Computed values

According to hybrid DFT (HSE06), a regular As-As bond with added F near the interface of Al2O3 on As-terminated In0.5Ga0.5As(001) (1.2 Å into the In0.5Ga0.5As from interface 1, the upper As-terminated (001) face of In0.5Ga0.5As against Al2O3) (remark: one site in one model; the passivant doesn't stay bonded at the defect; includes a wider rearrangement of the stack; not checked against measurements) has a binding energy (positive if bound) relative to interstitial F 8.6 Å into the In0.5Ga0.5As (Fermi level at the VBM of In0.5Ga0.5As) of 2.11 eV, a binding energy (positive if bound) relative to interstitial F 8.6 Å into the In0.5Ga0.5As (Fermi level at mid-gap of In0.5Ga0.5As) of 2.24 eV and a binding energy (positive if bound) relative to interstitial F 8.6 Å into the In0.5Ga0.5As (Fermi level at the CBM of In0.5Ga0.5As) of 2.24 eV. At the CCSD(T)//ωB97X-D3(BJ) level, gaseous Si(NMe2)(OEt) (name: (dimethylamido)(ethoxo)silicon) (remark: not checked against measurements) shows a VIE of 8.56 eV and an adiabatic IE of 7.99 eV. According to harmonic transition-state theory on optB88-vdW//rev-vdW-DF2, CCCCC* dissociation to CCC* + C2* on NiSi2(111)-Si (remark: the same calculation in rev-vdW-DF2 missed its lab check on barriers; the surface itself rearranges) has a log10 of the forward rate constant in s⁻¹ at 200 °C of 1.6, a log10 of the forward rate constant in s⁻¹ at 300 °C of 3.4, a log10 of the forward rate constant in s⁻¹ at 400 °C of 4.7 and a log10(k_rev/s⁻¹) at 300 °C, per site at unit coverages of 8.2. According to rev-vdW-DF2, the band of the antisymmetric Si-N stretch of NH bonded to two Si (mixed with the bend of SiH bonded to three N; bend of NH bonded to two Si; 9 modes per cell) on β-Si3N4(0001) with 6.0 Si-H and 6.0 NH per nm² (1.5 nm² cell) (remark: such values missed their lab check in r2SCAN+rVV10) has a harmonic vibrational frequency (intensity-weighted average) of 905 cm^-1. According to harmonic transition-state theory on r2SCAN+rVV10//rev-vdW-DF2, the elementary step CHNH2* → CNH2* + H* on β-Mo2N(001) (Mo/N termination) (remark: the same calculation in rev-vdW-DF2 missed its lab check on barriers) has a log10 of the forward rate constant in s⁻¹ at 200 °C of 11.2, a log10 of the forward rate constant in s⁻¹ at 300 °C of 11.6, a log10 of the forward rate constant in s⁻¹ at 400 °C of 11.8 and a log10(k_rev/s⁻¹) at 300 °C, per site at unit coverages of 5.8. At the DD-r2SCAN level, the complex formed by a tungsten-on-indium substitution and hydrogen at an interstitial site in IGZO (P2/m) (ordered-cation cell, In site, coordination number 6 (O), d_avg = 2.19 Å, M = 1 μB (q = +3), M = 2 μB (q = +2)) (remark: the pair isn't bound at some charges) shows a total mass-weighted distortion ΔQ (+3/+2) of 1.93 amu^½ Å and a peak atomic displacement for the +3/+2 charge-state pair of 0.09 Å. At the r2SCAN+rVV10 level, a 2-atom Ir cluster on CH3-terminated Si(111), with one CH3 per top-layer Si atom (minimum-energy configuration found, non-reacted with the surface) (remark: this method missed its lab check; may include a change of the surface itself; an atom lies within the surface; includes the cost of raising sunken adatoms to the surface; rests on an intact structure that is metastable against reacting with the surface) shows a binding energy per atom relative to isolated adatoms (positive = bound) of -1.23 eV and an adatom detachment energy (one atom, final state an isolated adatom) of -2.46 eV. According to transition-state theory on ωB97M-V//r2SCAN+rVV10, the reaction N-H* + Si2Cl6 → N-Si(SiCl3)Cl2* + HCl (first ligand exchange; SiCl3 = trichlorosilyl) on α-cristobalite SiO2(101) at a coverage of 4.9 NH2 nm⁻² (A = 1.63 nm² per surface cell) (remark: r2SCAN+rVV10 missed its lab check on barriers; a higher saddle may lie on the way; the products lie above the transition state; the surface is metastable, as it has a lower form) has a log10 of the gas-surface reaction rate in s⁻¹ per free site at a reactant gas pressure of 1 Torr and 200 °C of 3.7, a log10 of the gas-surface reaction rate in s⁻¹ per free site at a reactant gas pressure of 1 Torr and 300 °C of 2.8, a log10 of the gas-surface reaction rate in s⁻¹ per free site at a reactant gas pressure of 1 Torr and 400 °C of 2.2, a log10[k(100 °C)/s⁻¹], starting from the adsorbed state of 7.2, a log10[k(200 °C)/s⁻¹], starting from the adsorbed state of 8.4 and a log10[k(300 °C)/s⁻¹], starting from the adsorbed state of 9.2. At the DFT (r2SCAN) level, an O atom (bonded to 3 In; to 3 In and 1 Zn without the defect; 2.95 Å from the defect) at interstitial H (charge +1; as a hydroxyl; nearest metals In at 2.5 Å, Zn at 2.5 Å, Zn at 2.5 Å, Zn at 2.7 Å and In at 2.8 Å) in a-In–Ga–Zn–O with cation ratio In:Ga:Zn = 1:1:4 (remark: such values missed their lab check; a learned potential made the glass; includes a lasting rearrangement of the glass) shows a ¹⁷O NMR quadrupolar coupling parameter C_Q of 4.07 MHz and a quadrupolar asymmetry parameter η_Q of 0.22. According to PBEsol on HSE06 geometries, the complex formed by hydrogen at an interstitial site and hydrogen at an interstitial site in monoclinic hafnium oxide (P2_1/c) (charge +1, spin 1/2, about C1 symmetry, nucleus: H with 1 O at 0.98 Å and 1 Hf at 2.37 Å, part of the defect, 3.11 Å from the atom with the most spin) (remark: this charge is never the stable one) has an isotropic hyperfine constant a of the ¹H nucleus of 0.76 MHz, a ¹H anisotropic hyperfine constant b (A∥ = a + 2b) of 0.98 MHz and an atomic spin population (Voronoi partitioning) of 0.004 electrons. According to r2SCAN with HSE06 band edges, F on O's site in α-Al2O3 (R-3c) (with the pure elements as reservoirs) (remark: not checked against measurements) has an E_form (E_F at midgap) of 0.54 eV and a favored charge state for the Fermi level at the gap center of 1 e. At the RPBE ΔSCF on r2SCAN+rVV10 geometries level, a surface O atom (bonded to Ir, and to C and Ga of the adsorbate; 1.0 Å above the adsorbate-free surface's top heavy atom) beside reacted GaEt3 (split into C2H5Ga (on Ir and O), C2H5 (on O) and C2H5 (on Ir)) on Ir(111)-(2×2) with 0.25 ML of O in fcc sites (0.98 nm⁻² coverage) (remark: its lab check passed, but had no case like this; other products may be lower) shows an O 1s core-level binding energy relative to E_F (calibrated against one experimental peak) of 530.64 eV. At the harmonic transition-state theory on r2SCAN+rVV10//rev-vdW-DF2 level, the reaction Si2H6* → 2 SiH3* on Mo(110) precovered with 10.7 Si per nm² (1.12 nm² cell) (remark: the same calculation in rev-vdW-DF2 missed its lab check on clean surfaces' barriers) shows a log10 of the forward rate constant in s⁻¹ at 200 °C of 4.9, a log10 of the forward rate constant in s⁻¹ at 300 °C of 6.1, a log10 of the forward rate constant in s⁻¹ at 400 °C of 6.9, a log10(k_rev/s⁻¹) at 300 °C, per site at unit coverages of -6.7 and a base-10 logarithm of the reactive sticking coefficient at 300 °C of -5.8. At the rev-vdW-DF2 level, the band of the Mo-O stretch of O bonded to Mo and Ru (one mode per cell) at the reacting site after the step MoOCl4 → MoOCl3* + Cl* on bare Ru(0001) (1.0 nm² cell) (remark: such values missed their lab check in r2SCAN+rVV10; the product may have lower forms) shows a band position (harmonic approximation) of 739 cm^-1. At the harmonic transition-state theory on r2SCAN+rVV10//rev-vdW-DF2 level, RhCl2* dissociation to RhCl* + Cl* on CO/Rh(211) with 5.6 CO species/nm² (in-plane cell area 1.07 nm²) (remark: the same calculation in rev-vdW-DF2 missed its lab check on clean surfaces' barriers; the slab's lower magnetic state isn't used) shows a log10 of the forward rate constant in s⁻¹ at 200 °C of 8.8, a log10 of the forward rate constant in s⁻¹ at 300 °C of 9.5, a log10 of the forward rate constant in s⁻¹ at 400 °C of 9.9 and a log10(k_rev/s⁻¹) at 300 °C, per site at unit coverages of 9.2. At the DFT (r2SCAN) level, the Σ77 (645)[11-2] symmetric tilt grain boundary in CsCl-type RuAl (remark: not checked against measurements) shows a work of separation, W_sep of 4.16 J/m^2. At the PBEsol (partly with r2SCAN force constants) + T-matrix and Boltzmann transport level, the Ga vacancy in hexagonal gallium nitride (defects of charge -3 at 1 × 10²⁰ cm⁻³, no scattering by free electrons or holes) (remark: the same calculation in r2SCAN missed its lab check on dopants that give free carriers; the defect's scattering is probably a little low; a lower structure may have been missed; this charge state may not be the stable one) shows an average inverse phonon lifetime due to defects at 1 THz of 0.33 ns⁻¹, an average inverse phonon lifetime due to defects at 1.5 THz of 1.7 ns⁻¹, an average inverse phonon lifetime due to defects at 2 THz of 5.6 ns⁻¹, an average inverse phonon lifetime due to defects at 3 THz of 34 ns⁻¹, an average inverse phonon lifetime due to defects at 4 THz of 140 ns⁻¹ and an average inverse phonon lifetime due to defects at 6 THz of 98 ns⁻¹. According to RPBE + harmonic transition-state theory on rescaled r2SCAN geometries and vibrations, fluorine interstitial migration in trimolybdenum silicide (Pm-3n) (p(F2) = 1 bar, dilute-solution approximation, compound formation neglected) (remark: not checked against measurements) has a log₁₀ of the permeability Φ (atoms m⁻¹ s⁻¹) at 100 °C of -18.2, a log₁₀ of the permeability Φ (atoms m⁻¹ s⁻¹) at 400 °C of -2.1 and a log₁₀ of the permeability Φ (atoms m⁻¹ s⁻¹) at 800 °C of 5.5. According to transition-state theory on ωB97M-V//r2SCAN+rVV10, the reaction O-H* + Ru(tmm)(CO)3 → O-Ru(CO)3(tmm·H)* (Ru(tmm)(CO)3 = tricarbonyl(trimethylenemethane)ruthenium) at a full inhibitor layer of ethanol (bound by EtOH + OH* → C2H5O* + H2O; 4.7 per nm²), less one molecule per cell, on a-Ta2O5 slab with 4.7 surface OH per nm² (1.27 nm² surface unit cell, gas-phase pressure of 10 Pa) (remark: not checked against measurements; one patch of a glass that a learned potential made; the slab has a lower form; with estimated vibrations) has an E_a(from adsorbed state, 250 °C) in the Arrhenius rate law of 1.15 eV, a lg(k/s⁻¹) for the reaction starting from the adsorbed state, 250 °C of 1.1, a log10 of the reverse rate constant in s⁻¹ at 250 °C of 0.2 and a log10 of the gross forward rate per site in s⁻¹ at 250 °C, not corrected for the reverse reaction of -6.4. According to PW6B95-D3(BJ)//ωB97X-D3(BJ), the gas-phase abstraction SiH3N(CH3)2 + OH → SiH2N(CH3)2 + H2O has an enthalpy of reaction at 298 K of -122.2 kJ/mol. According to LAK on r2SCAN geometries, an O atom (neighbours Ga at 1.88 Å (which has 4 O), Zn at 2.05 Å (4 O), Zn at 2.10 Å (5 O), Zn at 2.14 Å (5 O); 2.47 Å from the defect) at an O vacancy (charge +1; the missing O was bonded to 3 Ga; nearest metals Ga at 1.7 Å, Ga at 1.7 Å, Zn at 3.1 Å, Ga at 3.3 Å and Zn at 3.3 Å) in a-In–Ga–Zn–O with cation ratio In:Ga:Zn = 1:3:2 (remark: a learned potential made the glass; this form is never the stable one in HSE06) has a site-projected s spin magnetisation (PAW sphere) of 0.006 electrons and an on-site p spin magnetisation within the PAW radius of 0.053 electrons. At the hybrid DFT (HSE06) level, V_O with added H near the a-HfO2/a-InGaZnO4 interface (in the amorphous HfO2, 1.1 Å away from interface 1) (remark: one site in one model; a nearby site is lower; a lower state of another sort isn't counted; a lower structure may be missing; the passivant doesn't stay bonded at the defect; includes a wider rearrangement of the stack; not checked against measurements) shows a defect passivation energy, H2 molecule reference, mid-gap Fermi level of amorphous InGaZnO4 (negative = energy released) of -4.31 eV. At the r2SCAN+rVV10 level, Cu(111) slab, initially bare, with Cl surface coverage of 18.2 atoms per square nanometre (surface area of 0.66 nm² per cell) (remark: a rebuilt layer, which a real surface needn't reach; r2SCAN+rVV10's magnetism here may be an artefact) shows a mean Bader charge before the modification, lifted surface Cu bonded to 3 Cl of the added atoms of -0.03 e, a mean Bader charge after the modification, lifted surface Cu bonded to 3 Cl of the added atoms of 0.67 e, an average length of the intact Cu–Cu back bonds before surface modification, for a lifted surface Cu that binds 3 added Cl of 2.517 Å and a mean Cu–Cu back-bond length after modification (intact bonds, lifted surface Cu bound to 3 added Cl) of 2.757 Å. At the hybrid DFT (HSE06) level, F on O's site in amorphous In-Ga-Zn oxide (In:Ga:Zn = 1:1:2) (Fermi level at the conduction band minimum, against ½F2 and ½O2) (remark: a learned potential made the glass; not checked against measurements) shows a site-to-site standard deviation of the formation energy in charge state +1 of 0.26 eV.